Fe2Ni8Ge (space group C2/m) by DFT (r2SCAN) => crystal density 8.98 g/cm³, formation energy ΔEcp relative to the most competing phases 60 meV per atom, energy of cohesion 4.69 eV/atom, total density of states (TDOS) at EF 0.70 per eV per atom
ZrSc4Y (space group Amm2, no. 38) by DFT (r2SCAN) => volume per atom 26 Å^3/atom
Al3Fe4 (space group I4/mmm, no. 139), (001) facet, slab: large by learned potential, on a structure that it relaxed and DFT didn't => MLIP adsorption energy of COOH at the MLIP-relaxed geometry, without DFT relaxation -1.41 eV, MLIP adsorption energy of HCOO at the MLIP-relaxed geometry, without DFT relaxation -2.89 eV, ΔΔE_ads(COOH − HCOO) (relaxed and evaluated with the same ML potential, not DFT-relaxed) 1.484 eV
Al4Fe3Mn (space group I4/mmm, no. 139), (110) facet by PET-MAD => ΔE_ads of undissociated CH4 (relaxed and computed with an ML potential) -0.10 eV
In2Cs2Sb3 (space group P21/c, no. 14) by hybrid DFT (HSE06) => computed bandgap 1.5 eV
δ-TaN, P as a dilute alloying solute by DFT (r2SCAN) => volume change per P atom substituting for N 11.1 Å^3
Al2PbGe2O8 (space group P-3, no. 147) by r2SCAN+rVV10 => bulk modulus B0 101 GPa
CoSc6Te2 (space group P-62m, no. 189), (10-10) facet by DFT (r2SCAN) (remark: on (10−10), next to Sc) => ΔE‡_diss(CH4*, r²SCAN) 0.64 eV, kinetic barrier to dissociative adsorption of CH4 gas with the r2SCAN meta-GGA 0.513 eV, r2SCAN dissociative adsorption energy of CH4 (adjacent fragments) -1.51 eV, CH4 dissociation TS energy (r2SCAN) 0.51 eV
AlIn3As4 (space group I-42m, no. 121) by hybrid DFT (HSE06) => bulk modulus K at the HSE06 level 62 GPa, G_HSE06 33 GPa, HSE06 Young's modulus 84 GPa
PdSi64 (space group P-43m, no. 215), Zn in an interstitial position by the study of a defect (r2SCAN, against HSE06's band edges) => defect formation energy for a midgap Fermi level, minimized over the allowed atomic chemical potentials 2.50 eV, interstitial formation energy at mid-gap (elemental reference) 2.33 eV
RbClF (space group P4/mmm) by r2SCAN+rVV10 => magnetization M 0.0 μ_B/atom
SnPO4F (space group C2/c, no. 15) by the study of doping limits (r2SCAN, against HSE06's band edges) => Fermi-level limit for hole doping, measured upward from the top of the valence band 1.26 eV, n-type Fermi-level limit below EC 0.66 eV
fergusonite LuNbO4 (space group C2/c) by DFT (r2SCAN) => formation energy of a surface O vacancy 6.06 eV
Mn5Si3-type Zr5Si3 (space group P63/mcm), (10-10) surface by DFT (r2SCAN) => surface energy per unit area 2.2 J m-2
GaLiSe2 (space group Pna21, no. 33) by r2SCAN+rVV10 => shear modulus μ 19 GPa, elastic modulus (E) 50 GPa
BaTi4O9 (space group Pmmn), (001) surface by DFT (r2SCAN) => E_ads of H2O (this calculation's functional) -0.86 eV